crystal; system; theory; remark; result
trisilylamine adsorbed on hydroxylated wurtzite ZnO(0001), with 5.6 bridging OH per nm²; molecular adsorbate, areal density 0.92 nm⁻²; RPBE-D3//r2SCAN+rVV10; "not checked against measurements; the slab has an unscreened polarization field; at best metastable, as a reacted form is lower in r2SCAN+rVV10; a bond of the surface opens"; adsorption energy E_ads (negative = exothermic) -1.53 eV
NbF5 on the CH3-modified NbSi2(10-12) slab (silicon termination, initial CH3 surface density 6.5 per nm²); in-plane cell area 1.53 nm²; r2SCAN+rVV10//rev-vdW-DF2; "the same calculation in rev-vdW-DF2 missed its lab check on clean surfaces; the surface itself rearranges; an adsorbed state may be short-lived; may include a further rebuilding of the surface"; E_ads (negative if bound) -0.55 eV
CH3CH2OH on Mo(110) with 10.7 preadsorbed CO per nm²; in-plane cell area 1.12 nm²; r2SCAN+rVV10//rev-vdW-DF2; the same calculation in rev-vdW-DF2 missed its lab check on clean surfaces; "E_ads (negative if bound) -0.72 eV; ΔE_ads relative to the clean surface (positive = weaker adsorption) 0.35 eV"
AlCl3 on Al/Co-terminated CoAl(110) with 6.6 preadsorbed Cl atoms/nm²; in-plane cell area 0.91 nm²; r2SCAN+rVV10//rev-vdW-DF2; "the same calculation in rev-vdW-DF2 missed its lab check on clean surfaces; the energy of spin polarization is rev-vdW-DF2's; the layer rearranges into a higher form than its reference, and a lower one may exist; an adsorbed state may be short-lived; the slab's lower magnetic state isn't used"; E_ads (negative if bound) -0.99 eV
HBr on fluorinated anatase TiO2(001) (4.7 terminal F/nm²); molecular adsorbate, areal density 0.78 nm⁻²; RPBE-D3//r2SCAN+rVV10; "not checked against measurements; the real surface's reconstruction is left out"; adsorption energy E_ads (negative = exothermic) -0.13 eV
Mo(CO)6 adsorption on Si(100)-2×1 with a single F on each atom of every dimer; molecular adsorbate, areal density 0.85 nm⁻²; r2SCAN+rVV10; not checked against measurements; adsorption energy E_ads (negative = exothermic) -0.63 eV
substrate-free MoS2 monolayer with sulfur vacancies on 1/16 of its top-face S sites and adsorbed Mo(CO)6; molecular adsorbate, areal density 0.72 nm⁻²; ωB97M-V//r2SCAN+rVV10; "not checked against measurements; at best metastable, as a reacted form is lower in r2SCAN+rVV10"; adsorption energy E_ads (negative = exothermic) -0.55 eV
Si(OEt)4 adsorbed on fluorinated rutile SnO2(110), with 4.7 terminal F and 4.7 bridging F per nm²; molecular adsorbate, areal density 0.78 nm⁻²; RPBE-D3//r2SCAN+rVV10; "not checked against measurements; the gap nearly closes, so it's sensitive to the cell and method; depends on the slab's thickness"; adsorption energy E_ads (negative = exothermic) -0.86 eV
CH4 on 1 ML Cl-capped Ge(111) (one Cl atop each top Ge); molecular adsorbate, areal density 0.80 nm⁻²; ωB97M-V//r2SCAN+rVV10; not checked against measurements; adsorption energy E_ads (negative = exothermic) -0.11 eV
CH3CH2I/Rh(111) precovered with hfac at a density of 1.3 nm⁻²; 1.57 nm² cell, hfac: hexafluoroacetylacetonate; RPBE//rev-vdW-DF2; the same calculation in rev-vdW-DF2 missed its lab check on clean surfaces; E_ads (negative if bound) -0.39 eV
Al(CH3)2Br adsorbed on Al-terminated D023-ZrAl3(110); -; r2SCAN+rVV10//rev-vdW-DF2; "the same calculation in rev-vdW-DF2 missed its lab check; some starts fell apart, so it may be short-lived"; "E_ads (negative if bound) -1.67 eV; reaction energy to form it from solid aluminum and gaseous HBr, CH4 and H2 -1.45 eV"
TaCl5/hydroxylated β-Ga2O3(010) with terminal and bridging OH coverages of 5.8 and 5.8 nm⁻² respectively; molecular adsorbate, areal density 0.73 nm⁻²; rev-vdW-DF2//r2SCAN+rVV10; "not checked against measurements; a bond of the surface opens"; adsorption energy E_ads (negative = exothermic) -1.81 eV
SiH3CH3 adsorbed on the Si-terminated CoSi2(111) surface pre-covered by 9.9 Cl nm⁻²; in-plane cell area 1.12 nm²; optB88-vdW//rev-vdW-DF2; "the same calculation in rev-vdW-DF2 missed its lab check on clean surfaces; the surface itself rearranges; the layer has a lower arrangement that the search missed; may include a further rebuilding of the surface"; "E_ads (negative if bound) -0.33 eV; ΔE_ads relative to the clean surface (positive = weaker adsorption) 0.02 eV"
Al(CH3)2Cl/NiAl(110) (Al/Ni termination, acac precoverage 2.4 × 10¹⁴ cm⁻²); 1.64 nm² cell, acac: acetylacetonate; optB88-vdW//rev-vdW-DF2; the same calculation in rev-vdW-DF2 missed its lab check on clean surfaces; E_ads (negative if bound) -1.25 eV
TiCl4 adsorbed on Al-terminated Al3Ti(110) precovered with 10.0 Cl per nm²; 1.4 nm² cell; r2SCAN+rVV10//rev-vdW-DF2; "the same calculation in rev-vdW-DF2 missed its lab check on clean surfaces; the surface itself rearranges; an adsorbed state may be short-lived; the layer has a lower arrangement that the search missed; may include a further rebuilding of the surface"; E_ads (negative if bound) -0.41 eV
AlH(CH3)2 adsorbed on Al/Sc-terminated Al3Sc(111) precovered with 2.5 (MeCp) per nm²; in-plane cell area 2.03 nm²; RPBE//rev-vdW-DF2; "the same calculation in rev-vdW-DF2 missed its lab check on clean surfaces; the surface itself rearranges; the layer rearranges into a higher form than its reference, and a lower one may exist; may include a further rebuilding of the surface"; E_ads (negative if bound) 0.05 eV
dimethylaminosilane on a bare RuO2(110) slab; molecular adsorbate, areal density 0.85 nm⁻²; r2SCAN+rVV10; "this method missed its lab check; the slab's magnetism is unchecked; the slab's magnetism is probably much exaggerated; at best metastable, as a reacted form is lower in r2SCAN+rVV10"; adsorption energy E_ads (negative = exothermic) -1.87 eV
CH3OH* on Al-terminated Ni2Al3(10-11); -; rev-vdW-DF2; this method missed its lab check; "E_ads (negative if bound) -0.93 eV; reaction energy to form it from the gases CH4, H2O and H2 0.24 eV"
Ir(acac)(CO)2* on the Ir(100) surface; acac: acetylacetonate; RPBE//rev-vdW-DF2; the same calculation in rev-vdW-DF2 missed its lab check; "E_ads (negative if bound) -1.04 eV; reaction energy to form it from solid iridium and gaseous CH4, H2O and H2 9.34 eV"
atomic Cl adsorbed on Si-terminated tetragonal WSi2(112) precovered with 4.8 Cl per nm²; in-plane cell area 1.24 nm²; optB88-vdW//rev-vdW-DF2; "the same calculation in rev-vdW-DF2 missed its lab check on clean surfaces; the surface itself rearranges"; "E_ads (negative if bound) -3.07 eV; ΔE_ads relative to the clean surface (positive = weaker adsorption) 0.73 eV"
C2H6 on the α-cristobalite SiO2(101) facet with 4.9 F atoms per nm²; molecular adsorbate, areal density 0.61 nm⁻²; RPBE-D3//r2SCAN+rVV10; not checked against measurements; adsorption energy E_ads (negative = exothermic) -0.23 eV
CH3CH(CH3)CH3 adsorbed on Al/Cu-terminated θ-CuAl2 (101) slab; -; RPBE//rev-vdW-DF2; the same calculation in rev-vdW-DF2 missed its lab check; "E_ads (negative if bound) 0.17 eV; reaction energy of formation from gaseous CH4 and gaseous H2 2.53 eV"
CH3 adsorbed on the (100) face of CoSi terminated by both cobalt and silicon and already bearing 13.7 silicon adatoms per square nanometer; in-plane cell area 1.17 nm²; r2SCAN+rVV10//rev-vdW-DF2; "the same calculation in rev-vdW-DF2 missed its lab check on clean surfaces; the slab's lower magnetic state isn't used"; "E_ads (negative if bound) -2.77 eV; ΔE_ads relative to the clean surface (positive = weaker adsorption) -0.50 eV"
SiH2Cl2 on O-precovered Pt(111) (quarter monolayer, fcc hollows, 2×2 periodicity); molecular adsorbate, areal density 0.94 nm⁻²; rev-vdW-DF2; "not checked against measurements; at best metastable, as a reacted form is lower in r2SCAN+rVV10"; adsorption energy E_ads (negative = exothermic) -0.59 eV